NaCl-type CeN / GGA-PBE / mean Fermi velocity ⟨v_F⟩: 1.920 10⁵ m/s